We ran PBE on a trigonal Na2PdC2(11-20) slab (P-3m1, No. 164) (d_slab = 8.9 Å) and found that its electron affinity (EA) is 3.02 eV.
We ran HSE06@PBE on a sheet of ZrSSe (P3m1) (1 layer) (remark: doubtful) and found that its electron affinity (EA) is 4.70 eV.
When a vacancy-ordered double perovskite Rb2SnBr6(111) slab (d_slab = 12.7 Å) is calculated with LDA, the electron affinity (EA) is 5.23 eV.
When a monoclinic GaScO3(001) slab (C2/m, No. 12) (d_slab = 11.7 Å) is calculated with LDA, the electron affinity (EA) is 4.58 eV.
When a trigonal In2AlP2Sb(11-20) slab (P-3m1, No. 164) (d_slab = 3.8 Å) is calculated with PBEsol, the electron affinity (EA) is 4.59 eV.
When an orthorhombic Na3PN2O6(010) slab (Imm2, No. 44) (d_slab = 10.5 Å) is calculated with HSE06@PBE, the electron affinity (EA) is 2.30 eV.
We ran vdW-DF on a zinc-blende MgSe(110) slab (F-43m, No. 216) (d_slab = 8.4 Å) and found that its electron affinity (EA) is 3.32 eV.
We ran PBE0@PBE on the (11-20) surface of Li2CdZnP2 (R3m) (4.2 Å film) and found that its electron affinity (EA) is 2.23 eV.
We ran PBE on a hexagonal YNbN2S(11-20) slab (P-6m2, No. 187) (d_slab = 5.5 Å) and found that its electron affinity (EA) is 4.31 eV.
When a trigonal B2NP(11-20) slab (P3m1, No. 156) (d_slab = 8.6 Å) is calculated with PBEsol, the electron affinity (EA) is 3.98 eV.
We ran HSE06@PBE on the (100) surface of Si2CN4 (Aea2) (5.5 Å film) and found that its electron affinity (EA) is 2.36 eV.
We ran LDA on a tetragonal Pb5S2Se2Te(100) slab (I4mm, No. 107) (d_slab = 8.6 Å) and found that its electron affinity (EA) is 4.03 eV.